{"formula": "(001) face of bare monoclinic HfO₂", "case": "ordered monolayer of the thiol C6H6S (R-SH → RS* + H*, R = phenyl, H* on a surface anion), coverage 2.53 molecules nm⁻², 2 per surface cell", "xc": "rev-vdW-DF2", "remark": "this kind of calculation missed its lab check; such tilts were far too large; includes a rearrangement of the surface", "average tail tilt angle from the surface normal [°]": 47.5}
{"formula": "clean ruthenium (0001) surface", "case": "reaction Ta(NMe2)5 → Ta(NMe2)4* + NMe2* (Ta(NMe2)5 = pentakis(dimethylamido)tantalum) at a full inhibitor layer of bis(dimethylamino)dimethylsilane (bound by SiMe2(NMe2)2 → SiC6H17N2* + ½ H2; 1.9 per nm²), less one molecule per cell,, surface cell area 1.57 nm², p = 10 Pa", "xc": "transition-state theory on rev-vdW-DF2//r2SCAN+rVV10", "remark": "not checked against measurements; an unconfirmed saddle; the inhibitors move aside, over an unknown barrier; with estimated vibrations", "base-10 logarithm of the unimolecular rate constant from the adsorbed state in s⁻¹ at 250 °C": -1.6}
{"formula": "amorphous In-Zn mixed oxide with a molar In-to-Zn ratio of 2:1", "case": "O atom (bonded to 3 In and 1 Zn; 3.23 Å from the defect) at an O vacancy holding two H (charge +2; as one H on metal and a hydroxyl; the missing O was bonded to 4 In; nearest metals In at 2.1 Å, In at 2.2 Å, In at 2.7 Å, In at 3.1 Å and In at 3.5 Å)", "xc": "r²SCAN", "remark": "not checked against measurements; a learned potential made the glass; without the cell's charged background, about 0.2 eV higher per unit of positive charge; with the core hole its sign may differ", "O 1s XPS binding energy shift (initial-state approximation) referenced to the mean of all O sites in the defect-free film [eV]": -0.08, "defect-induced initial-state shift in the O 1s binding energy of the same atom [eV]": 0.07}
{"formula": "amorphous InGaZnO₄", "case": "O atom (neighbours Ga at 1.91 Å (which has 4 O), Zn at 2.10 Å (4 O), In at 2.17 Å (4 O), Zn at 2.19 Å (4 O); 2.59 Å from the defect) at interstitial H (charge 0; as H on metal; nearest metals Zn at 1.8 Å, Zn at 2.7 Å, Ga at 3.0 Å, Ga at 3.3 Å and Ga at 3.3 Å)", "xc": "HSE06 on r2SCAN geometries", "remark": "a learned potential made the glass; this form is never the stable one in HSE06", "spin-up minus spin-down s-electron count in the atomic PAW sphere [electrons]": 0.004, "atomic p spin population (PAW sphere) [electrons]": 0.052}
{"formula": "GaN(0001) with every outermost Ga singly capped (OH:H₂O = 3:1), after adsorptive uptake of 1.9 HCl nm⁻²", "case": "removal of one surface atom as NH3(g), lateral cell area of 1.05 nm²", "xc": "RPBE//r2SCAN+rVV10", "remark": "not checked against measurements; a rebuilt layer, which a real surface needn't reach; an upper bound; the polar slab has an unscreened field; the starting surface has a lower form", "ΔE_removal at the most favorable site found, with any ligands drawn from the surface [eV]": 0.25}
{"formula": "reaction Ti(Cp)* → Ti(cyclo[CCHCHCHCH])* + H* on Si-terminated C49-TiSi2(021) (axes a < c < b)", "xc": "RPBE//rev-vdW-DF2", "energy barrier for the surface reaction from the adsorbed initial state [eV]": 2.28}
{"formula": "α-cristobalite SiO₂(101) with single silanols (one OH per surface Si) at 4.9 per nm²", "case": "reaction Sn-O-H* + Hf(NMe2)4 → Sn-O-Hf(NMe2)3* + HNMe2 (next cycle's ligand exchange; following O-H* + SnCl4 → O-SnCl3* + HCl and then O-SnCl3* + H2O → O-SnCl2(OH)* + HCl and then O-SnCl2(OH)* + H2O → O-SnCl(OH)2* + HCl and then O-SnCl(OH)2* + H2O → O-Sn(OH)3* + HCl; the grafted Sn is bonded to one O and one OH of the surface), 1.63 nm² slab cell", "xc": "r2SCAN+rVV10", "remark": "other bonds change too", "transition-state Bader charge of the reacting O atom [e]": -1.31, "transition-state Bader charge of the reacting H atom [e]": 0.57, "transition-state Bader charge of the reacting Hf atom [e]": 2.52, "transition-state Bader charge of the reacting N atom [e]": -1.25}
{"formula": "reaction OSiO(a) → SiO(a) + O(a) on Al-terminated γ-TiAl(110)", "xc": "harmonic transition-state theory on rev-vdW-DF2", "remark": "this method missed its lab check on barriers", "base-10 logarithm of the forward reaction rate constant in s⁻¹ at 200 °C": 9.4, "base-10 logarithm of the forward reaction rate constant in s⁻¹ at 300 °C": 10.0, "base-10 logarithm of the forward reaction rate constant in s⁻¹ at 400 °C": 10.4, "lg(k_rev/s⁻¹) at 300 °C, site-normalised, unit coverages": 6.1}
{"formula": "layered hexagonal (held flat) AlN with Mg on 16.7% of the cation sites and Ta on 8.33% of the cation sites", "case": "clamped to the wurtzite phase's (0001) plane at +1% biaxial strain, one quasi-random Al36Mg8Ta4N48 cell", "xc": "DFT-LDA", "remark": "not checked against measurements", "a lattice parameter [Å]": 3.195, "lattice parameter c [Å]": 4.333}
{"formula": "gas-phase reaction CH3C(O)OH + Si(O)(OSiH3)3 → CH2C(O)OH + Si(OH)(OSiH3)3", "case": "second reactant: a molecular model of a non-bridging oxygen, which is an Si-O radical; surface modeled: silica", "xc": "ωB97M-V//ωB97X-D3(BJ)", "remark": "not checked against measurements", "enthalpy of activation at 298 K (doublet pathway, from separated reactants) [kJ mol⁻¹]": -14.8}
{"formula": "gaseous IrF5 in the saturated vapor over solid Ir4F20", "case": "molecular solid in P21/c, primitive cell of 2 formula units, assumed to pack like the corresponding rhodium compound", "xc": "r2SCAN-D4//rev-vdW-DF2", "remark": "the same calculation in rev-vdW-DF2 missed its lab check on differences between like compounds; melting and decomposition are ignored; the crystal's vibrations may need more k-points", "mole fraction in the saturated vapor at a total pressure of 1 Torr": 3.9e-10}
{"formula": "hcp Ru(0001) / Sc-terminated CrB-type ScSi(010) junction", "case": "bottom-up, matched 9:4 in-plane cells, ≤ 2.1% lattice strain, aligned close-packed directions", "xc": "r²SCAN", "remark": "an idealized interface; a lower structure may exist", "interlayer separation at the Ru/ScSi interface, Ru underneath [Å]": 2.15, "smallest Ru–Si spacing between the lower Ru and the upper ScSi [Å]": 2.44, "smallest Ru–Sc spacing between the lower Ru and the upper ScSi [Å]": 2.45}
{"formula": "homogeneous gas-phase protolytic reaction between RhCl(PF₃)₂ and HCOOH producing Rh(HCOO)(PF₃)₂ and HCl", "xc": "transition-state theory with Eckart tunneling on ωB97M-V//ωB97X-D3(BJ)", "remark": "this method missed its lab check on rates; overstated, as the saddle lies below the reactants", "log10 of the high-pressure-limit rate constant (cm³ molecule⁻¹ s⁻¹) at 100 °C": -11.2, "log10 of the high-pressure-limit rate constant (cm³ molecule⁻¹ s⁻¹) at 200 °C": -12.0, "log10 of the high-pressure-limit rate constant (cm³ molecule⁻¹ s⁻¹) at 300 °C": -12.5, "log10 of the high-pressure-limit rate constant (cm³ molecule⁻¹ s⁻¹) at 400 °C": -12.9}
{"formula": "diamond cubic silicon", "sg": "Fd3̄m", "case": "S_{Si}–Cᵢ center, charge +1, spin 1/2, about Cs symmetry, nucleus: Si with 4 Si at 2.35 to 2.36 Å, 3.37 Å from the atom with the most spin, mean of 2 alike", "xc": "HSE", "remark": "the isotropic part lacks core polarization", "²⁹Si A-tensor principal component of least magnitude [MHz]": -18.3, "middle principal silicon-29 HFC value by magnitude [MHz]": -18.6, "²⁹Si A-tensor eigenvalue of greatest magnitude [MHz]": -33.6}
{"formula": "an isolated pair of neutral In and Re atoms", "case": "lowest electronic state found, relative to the separate atoms", "xc": "scalar-relativistic MP2", "remark": "not checked against measurements; lacks spin-orbit coupling, which matters here", "energy relative to the separated atoms at R = 1.1 Å [eV]": 182.2, "energy relative to the separated atoms at R = 1.2 Å [eV]": 119.3, "energy relative to the separated atoms at R = 1.3 Å [eV]": 78.71, "energy relative to the separated atoms at R = 1.4 Å [eV]": 52.37, "energy relative to the separated atoms at R = 1.5 Å [eV]": 35.40, "energy relative to the separated atoms at R = 1.6 Å [eV]": 23.31}
{"formula": "gas-phase dissociation CF3CF=CHF⁺ → CF3CFCH + F⁺", "case": "parent molecule: (Z)-1,2,3,3,3-pentafluoropropene", "xc": "ωB97M-V//ωB97X-D3(BJ)", "remark": "not checked against measurements", "dissociation energy D_0 [eV]": 12.29}
{"formula": "cubic indium oxide", "case": "Feᵢ", "xc": "DD-RSH-CAM", "remark": "a lower state may be missing; this method missed its lab check on levels", "zero-phonon line energy E_ZPL for capture of a hole by the defect with charge +2 [eV]": 2.62, "lattice reorganization energy λ (h⁺ capture, initial q = +2) [eV]": 1.50, "average phonon energy ⟨ħω⟩ for hole trapping at a defect of charge +2 [meV]": 52, "lower bound on the HR factor for hole capture at charge +2": 28.8, "classical NMP hole-capture barrier (initial charge state +2) [eV]": 0.21, "peak emission energy E_em for hole capture at charge +2 (if radiative) [eV]": 1.12}
{"formula": "bare W(100)", "case": "one impact of a neutral 15 eV He atom, incident along the normal, on a line that passes 1.87 Å from W at the top and 0.60 Å from W 1.5 Å below the top, slab at 0 K", "xc": "r2SCAN molecular dynamics", "remark": "the error in the total energy is over a tenth of the energy lost; one trajectory, not a mean", "end-of-run kinetic energy of the non-escaping atoms at t = 107 fs [eV]": 0.56, "increase in potential energy at the end of the 107 fs run [eV]": 0.43, "energy transferred to the surrounding solid, modelled by damping, over the full 107 fs trajectory [eV]": 0.02}
{"formula": "amorphous WO3 with 4.1 OH per nm² (a model of tungsten's native oxide)", "case": "reaction O-H* + Ru(tmm)(CO)3 → O-Ru(CO)3(tmm·H)* (Ru(tmm)(CO)3 = tricarbonyl(trimethylenemethane)ruthenium) at a full inhibitor layer of (dimethylamino)trimethylsilane (bound by SiMe3(NMe2) + H* → SiC3H9* + C2H7N; 2.7 per nm²), 1.46 nm² cell", "xc": "HSE06-D3(BJ)//r2SCAN+rVV10", "remark": "not checked against measurements; one patch of a glass that a learned potential made", "reaction energy from the separated reactants to the adsorbed products [eV]": 2.45}
{"formula": "titanium-doped Hf₀.₅Zr₀.₅O₂, monoclinic P21/c polymorph, 6.25% cation-site doping", "case": "coherent with the (001) plane of the polar phase at -1% biaxial strain, in its own most stable orientation, one SQS supercell (Hf₁₅Zr₁₅Ti₂O₆₄)", "xc": "HSE06 on r2SCAN+rVV10 geometries", "remark": "not checked against measurements", "total energy difference with respect to the Pca2_1 ferroelectric film [meV per formula unit]": -57.4}
{"formula": "gaseous Sb4", "case": "name: tetraantimony", "xc": "binary-encounter-Bethe (BEB) theory on Hartree-Fock orbitals with an ωB97M-V threshold", "remark": "not checked against measurements", "maximum total electron-impact ionization cross section [Å²]": 21.5, "peak position of the electron-impact ionization cross section [eV]": 44}
{"formula": "ferroelectric lithium tantalate", "sg": "R3c", "case": "Ru_{Ta}", "xc": "r²SCAN", "Bader charge on Ru for defect charge state q = -3 [e]": 1.36}
{"formula": "SiHSiH_ad → 2 SiH_ad on Mo(321)", "xc": "harmonic transition-state theory on optB88-vdW//rev-vdW-DF2", "remark": "the same calculation in rev-vdW-DF2 missed its lab check on barriers", "base-10 logarithm of the forward reaction rate constant in s⁻¹ at 200 °C": 8.9, "base-10 logarithm of the forward reaction rate constant in s⁻¹ at 300 °C": 9.6, "base-10 logarithm of the forward reaction rate constant in s⁻¹ at 400 °C": 10.1, "lg(k_rev/s⁻¹) at 300 °C, site-normalised, unit coverages": 7.5}
{"formula": "β-Ga₂O₃:Ta (C2/m) with [Ta] = 3.2×10²¹ cm⁻³ (8.33% of the Ga sites)", "case": "ordered array of neutral impurities, 6 nearest-neighbor O, pure host's r2SCAN lattice, spin-orbit coupling neglected", "xc": "LAK on r2SCAN geometries", "remark": "not checked against measurements; dopant states pin the Fermi level, so the carrier count is an estimate", "mean energy of the minority-spin Ta d level in the conduction band (above the valence band edge) [eV]": 6.17, "bottom of the minority-spin Ta d level in the conduction band (above the valence band edge) [eV]": 5.79, "top of the minority-spin Ta d level in the conduction band (above the valence band edge) [eV]": 6.67, "occupancy of the minority-spin Ta d level in the conduction band [%]": 0.0, "share on Ta of the minority-spin Ta d level in the conduction band [%]": 64}
{"formula": "gas-phase DEA reaction RhF₂(NH₂) + e⁻ → RhF(NH₂)⁻ + F", "xc": "CCSD(T)//ωB97X-D3(BJ)", "remark": "not checked against measurements; a ground state's spin is unsure", "thermochemical onset at 0 K [eV]": 1.38}
{"formula": "formation of the WF₅⁺/Cl⁻ ion pair in electron collisions with free WF₅Cl molecules", "xc": "ωB97M-V//ωB97X-D3(BJ)", "remark": "not checked against measurements", "thermochemical onset at 0 K [eV]": 8.70}
{"formula": "pristine RuAl(110)", "case": "surface Ru atom (bonded to 6 Al and 4 Ru, and to 2 C of the adsorbate; 0.2 Å above the adsorbate-free surface's top heavy atom; one of 2 alike) beside intact adsorbed (benzene)(1,3-cyclohexadiene)ruthenium, coverage 1.00 × 10¹⁴ cm⁻²", "xc": "r2SCAN ΔSCF on r2SCAN+rVV10 geometries", "remark": "its lab check passed, but had no case like this; partly dissociated, with a bond stretched by over 18%; its calibration, in a metal, may not carry over; at best metastable, as a reacted form is lower", "E_B(Ru 3d5/2) (E_F = 0, calibrated to one experimental line) [eV]": 279.16}
{"formula": "process TiO(OH)(g) + e⁻ → Ti(OH)(g) + O⁺(g) + 2e⁻", "xc": "r2SCAN-D4//ωB97X-D3(BJ)", "remark": "not checked against measurements; a ground state's spin is unsure", "thermochemical onset at 0 K [eV]": 20.74}
{"formula": "amorphous 3:2:1 indium-gallium-zinc oxide", "case": "O vacancy (charge +1; the missing O was bonded to 3 In and 1 Ga; nearest metals Ga at 1.8 Å, In at 2.3 Å, In at 2.6 Å, In at 2.7 Å and In at 3.7 Å)", "xc": "LAK on r2SCAN geometries", "remark": "not checked against measurements; a learned potential made the glass; this form is never the stable one in HSE06", "standard deviation of the full EPR spectrum due to In, Ga and H hyperfine splittings [mT]": 91.4, "rms EPR linewidth ΔB_rms (whole pattern, In, Ga and H hyperfine structure, top-contributing nucleus left out) [mT]": 51.4, "normalized participation ratio of the spin density (~170-atom cell)": 0.044}
{"formula": "one Mo atom replacing one Sc atom 2.6 Å under the Sc-terminated (010) face of ScSi", "case": "axes c < a < b", "xc": "RPBE on rescaled rev-vdW-DF2 geometries", "remark": "the same calculation in rev-vdW-DF2 missed its lab check on pure metals; run without spin, though it may be magnetic", "Mo-for-Sc substitution energy vs. solid molybdenum and scandium [eV]": 1.61}
{"formula": "gas-phase dissociative ionization e⁻ + RhCp(chd) → Rh(chd)⁺ + Cp + 2 e⁻", "case": "chd: 1,3-cyclohexadiene", "xc": "r2SCAN-D4//ωB97X-D3(BJ)", "remark": "not checked against measurements", "thermochemical onset at 0 K [eV]": 10.25}
{"formula": "*SiHF₂ → *SiHF + *F on NbSi₂(101̄2) (Si-terminated)", "xc": "rev-vdW-DF2", "TS F···Si distance (bond cleavage) [Å]": 2.02, "imaginary frequency of the transition state (magnitude, rigid slab) [1/cm]": 130, "net adsorbate charge at the transition state from Bader analysis [e]": -0.88, "zero-point vibrational energy correction to the forward reaction barrier [eV]": -0.03}